DFT results

We ran Boltzmann equation in PET-MAD, on a structure that the potential relaxed and DFT didn't on LuOF (lutetium oxyfluoride) (space group No. 14) (temperature: 300) and found that its mean lattice thermal conductivity at 300 K by the Boltzmann equation in a learned potential is 7.16 W/(m K), its lattice thermal conductivity in its best direction at 300 K by the Boltzmann equation in a learned potential is 8.81 W/(m K), its lattice thermal conductivity in its worst direction at 300 K by the Boltzmann equation in a learned potential is 5.32 W/(m K), its ratio of the best direction's lattice thermal conductivity to the worst's at 300 K by the Boltzmann equation in a learned potential is 1.65, its mean lattice thermal conductivity with one isotope of each element at 300 K by the Boltzmann equation in a learned potential is 7.16 W/(m K) and its mean width of the phonons, as a share of their frequency, at 300 K by the Boltzmann equation in a learned potential is 2.0 %.

When Cs$_2$SbO$_2$(AsO$_4$) (space group No. 11) (temperature: 300) is calculated with Boltzmann equation in PET-MAD, on a structure that the potential relaxed and DFT didn't, the mean lattice thermal conductivity at 300 K by the Boltzmann equation in a learned potential is 1.39 W/(m K), the lattice thermal conductivity in its best direction at 300 K by the Boltzmann equation in a learned potential is 2.91 W/(m K), the lattice thermal conductivity in its worst direction at 300 K by the Boltzmann equation in a learned potential is 0.46 W/(m K), the ratio of the best direction's lattice thermal conductivity to the worst's at 300 K by the Boltzmann equation in a learned potential is 6.39, the mean lattice thermal conductivity with one isotope of each element at 300 K by the Boltzmann equation in a learned potential is 1.41 W/(m K) and the mean width of the phonons, as a share of their frequency, at 300 K by the Boltzmann equation in a learned potential is 4.4 %.

We ran Boltzmann equation in PET-MAD, on a structure that the potential relaxed and DFT didn't on LuScAl2O6 (space group R3) (temperature: 300, grain: 20) and found that its mean lattice thermal conductivity at 300 K by the Boltzmann equation in a learned potential is 8.21 W/(m K), its lattice thermal conductivity in its best direction at 300 K by the Boltzmann equation in a learned potential is 8.81 W/(m K), its lattice thermal conductivity in its worst direction at 300 K by the Boltzmann equation in a learned potential is 7.02 W/(m K), its ratio of the best direction's lattice thermal conductivity to the worst's at 300 K by the Boltzmann equation in a learned potential is 1.25, its mean lattice thermal conductivity with one isotope of each element at 300 K by the Boltzmann equation in a learned potential is 8.21 W/(m K) and its mean width of the phonons, as a share of their frequency, at 300 K by the Boltzmann equation in a learned potential is 1.8 %.

We ran Boltzmann equation in PET-MAD, on a structure that the potential relaxed and DFT didn't on Ag$_2$Pt$_2$O$_3$ (space group No. 141) (temperature: 300) and found that its mean lattice thermal conductivity at 300 K by the Boltzmann equation in a learned potential is 6.21 W/(m K), its lattice thermal conductivity in its best direction at 300 K by the Boltzmann equation in a learned potential is 7.16 W/(m K), its lattice thermal conductivity in its worst direction at 300 K by the Boltzmann equation in a learned potential is 4.31 W/(m K), its ratio of the best direction's lattice thermal conductivity to the worst's at 300 K by the Boltzmann equation in a learned potential is 1.66, its mean lattice thermal conductivity with one isotope of each element at 300 K by the Boltzmann equation in a learned potential is 6.29 W/(m K) and its mean width of the phonons, as a share of their frequency, at 300 K by the Boltzmann equation in a learned potential is 4.2 %.

When Be$_4$UO$_7$ (space group No. 216) (temperature: 300) is calculated with Boltzmann equation in PET-OMat, on a structure that the potential relaxed and DFT didn't, the mean lattice thermal conductivity at 300 K by the Boltzmann equation in a learned potential is 26.81 W/(m K), the lattice thermal conductivity in its best direction at 300 K by the Boltzmann equation in a learned potential is 26.81 W/(m K), the lattice thermal conductivity in its worst direction at 300 K by the Boltzmann equation in a learned potential is 26.81 W/(m K), the ratio of the best direction's lattice thermal conductivity to the worst's at 300 K by the Boltzmann equation in a learned potential is 1.00, the mean lattice thermal conductivity with one isotope of each element at 300 K by the Boltzmann equation in a learned potential is 26.87 W/(m K) and the mean width of the phonons, as a share of their frequency, at 300 K by the Boltzmann equation in a learned potential is 0.7 %.

When inverse perovskite Sr$_3$SbN (temperature: 300) is calculated with Boltzmann equation in PET-MAD, on a structure that the potential relaxed and DFT didn't, the mean lattice thermal conductivity at 300 K by the Boltzmann equation in a learned potential is 2.51 W/(m K), the lattice thermal conductivity in its best direction at 300 K by the Boltzmann equation in a learned potential is 2.51 W/(m K), the lattice thermal conductivity in its worst direction at 300 K by the Boltzmann equation in a learned potential is 2.51 W/(m K), the ratio of the best direction's lattice thermal conductivity to the worst's at 300 K by the Boltzmann equation in a learned potential is 1.00, the mean lattice thermal conductivity with one isotope of each element at 300 K by the Boltzmann equation in a learned potential is 2.52 W/(m K) and the mean width of the phonons, as a share of their frequency, at 300 K by the Boltzmann equation in a learned potential is 3.9 %.

When ullmannite-type IrSbSe (temperature: 300) is calculated with Boltzmann equation in PET-MAD, on a structure that the potential relaxed and DFT didn't, the mean lattice thermal conductivity at 300 K by the Boltzmann equation in a learned potential is 17.52 W/(m K), the lattice thermal conductivity in its best direction at 300 K by the Boltzmann equation in a learned potential is 17.52 W/(m K), the lattice thermal conductivity in its worst direction at 300 K by the Boltzmann equation in a learned potential is 17.52 W/(m K), the ratio of the best direction's lattice thermal conductivity to the worst's at 300 K by the Boltzmann equation in a learned potential is 1.00, the mean lattice thermal conductivity with one isotope of each element at 300 K by the Boltzmann equation in a learned potential is 17.82 W/(m K) and the mean width of the phonons, as a share of their frequency, at 300 K by the Boltzmann equation in a learned potential is 0.3 %.

We ran Boltzmann equation in PET-MAD, on a structure that the potential relaxed and DFT didn't on Hf$_5$N$_4$Se$_4$ (space group No. 10) (temperature: 300) and found that its mean lattice thermal conductivity at 300 K by the Boltzmann equation in a learned potential is 5.87 W/(m K), its lattice thermal conductivity in its best direction at 300 K by the Boltzmann equation in a learned potential is 8.36 W/(m K), its lattice thermal conductivity in its worst direction at 300 K by the Boltzmann equation in a learned potential is 3.09 W/(m K), its ratio of the best direction's lattice thermal conductivity to the worst's at 300 K by the Boltzmann equation in a learned potential is 2.71, its mean lattice thermal conductivity with one isotope of each element at 300 K by the Boltzmann equation in a learned potential is 6.01 W/(m K) and its mean width of the phonons, as a share of their frequency, at 300 K by the Boltzmann equation in a learned potential is 0.9 %.

We ran Boltzmann equation in PET-MAD, on a structure that the potential relaxed and DFT didn't on AgInSnS$_4$ (space group No. 74) (temperature: 300) and found that its mean lattice thermal conductivity at 300 K by the Boltzmann equation in a learned potential is 1.18 W/(m K), its lattice thermal conductivity in its best direction at 300 K by the Boltzmann equation in a learned potential is 1.36 W/(m K), its lattice thermal conductivity in its worst direction at 300 K by the Boltzmann equation in a learned potential is 0.98 W/(m K), its ratio of the best direction's lattice thermal conductivity to the worst's at 300 K by the Boltzmann equation in a learned potential is 1.38, its mean lattice thermal conductivity with one isotope of each element at 300 K by the Boltzmann equation in a learned potential is 1.18 W/(m K) and its mean width of the phonons, as a share of their frequency, at 300 K by the Boltzmann equation in a learned potential is 4.3 %.

We ran Boltzmann equation in PET-MAD, on a structure that the potential relaxed and DFT didn't on K$_2$WO$_4$ (dipotassium tungstate) (space group No. 227) (temperature: 300) and found that its mean lattice thermal conductivity at 300 K by the Boltzmann equation in a learned potential is 1.69 W/(m K), its lattice thermal conductivity in its best direction at 300 K by the Boltzmann equation in a learned potential is 1.69 W/(m K), its lattice thermal conductivity in its worst direction at 300 K by the Boltzmann equation in a learned potential is 1.69 W/(m K), its ratio of the best direction's lattice thermal conductivity to the worst's at 300 K by the Boltzmann equation in a learned potential is 1.00, its mean lattice thermal conductivity with one isotope of each element at 300 K by the Boltzmann equation in a learned potential is 1.70 W/(m K) and its mean width of the phonons, as a share of their frequency, at 300 K by the Boltzmann equation in a learned potential is 4.6 %.

We ran Boltzmann equation in PET-MAD, on a structure that the potential relaxed and DFT didn't on RbAsO$_2$ (rubidium metaarsenite) (space group No. 57) (temperature: 300) and found that its mean lattice thermal conductivity at 300 K by the Boltzmann equation in a learned potential is 2.32 W/(m K), its lattice thermal conductivity in its best direction at 300 K by the Boltzmann equation in a learned potential is 4.73 W/(m K), its lattice thermal conductivity in its worst direction at 300 K by the Boltzmann equation in a learned potential is 0.79 W/(m K), its ratio of the best direction's lattice thermal conductivity to the worst's at 300 K by the Boltzmann equation in a learned potential is 6.01, its mean lattice thermal conductivity with one isotope of each element at 300 K by the Boltzmann equation in a learned potential is 2.32 W/(m K) and its mean width of the phonons, as a share of their frequency, at 300 K by the Boltzmann equation in a learned potential is 3.8 %.

We ran Boltzmann equation in PET-MAD, on a structure that the potential relaxed and DFT didn't on Rb$_2$Li$_2$HfSe$_4$ (space group No. 21) (temperature: 300) and found that its mean lattice thermal conductivity at 300 K by the Boltzmann equation in a learned potential is 0.48 W/(m K), its lattice thermal conductivity in its best direction at 300 K by the Boltzmann equation in a learned potential is 0.60 W/(m K), its lattice thermal conductivity in its worst direction at 300 K by the Boltzmann equation in a learned potential is 0.33 W/(m K), its ratio of the best direction's lattice thermal conductivity to the worst's at 300 K by the Boltzmann equation in a learned potential is 1.80, its mean lattice thermal conductivity with one isotope of each element at 300 K by the Boltzmann equation in a learned potential is 0.50 W/(m K) and its mean width of the phonons, as a share of their frequency, at 300 K by the Boltzmann equation in a learned potential is 4.9 %.